Computed values

monoclinic zirconium oxide [#14], Ga_Zr–F_O, defect charge 0, O site with CN = 3, host d(O–Zr) = 2.05–2.16 Å / r²SCAN (remark: such values missed their lab check, which had only other elements) / initial-state Zr 3d binding-energy shift from the perfect crystal (one atom 3.0 Å from the defect's centre) 0.00 eV / initial-state Zr 3d binding-energy shift from the perfect crystal (one atom 3.2 Å from the defect's centre) 0.26 eV / initial-state Zr 3d binding-energy shift from the perfect crystal (one atom 3.8 Å from the defect's centre) -0.10 eV
HZO (HfZrO4) [#7], Sc_Hf–F_O, polar o-phase, (001) planes stacked Hf/Zr/Hf/Zr, q = -2, O site with 2 × d(Zr–O) of 2.04–2.16 Å and 1 × d(Hf–O) of 2.13 Å / r²SCAN (remark: such values missed their lab check, which had only other elements) / initial-state Zr 3d binding-energy shift from the perfect crystal (one atom 2.8 Å from the defect's centre) -0.16 eV / initial-state Zr 3d binding-energy shift from the perfect crystal (one atom 3.0 Å from the defect's centre) -0.93 eV / initial-state Zr 3d binding-energy shift from the perfect crystal (one atom 5.2 Å from the defect's centre) -1.14 eV / initial-state Hf 4f binding-energy shift from the perfect crystal (one atom 5.3 Å from the defect's centre) -0.53 eV / initial-state Hf 4f binding-energy shift from the perfect crystal (one atom 6.1 Å from the defect's centre) -0.67 eV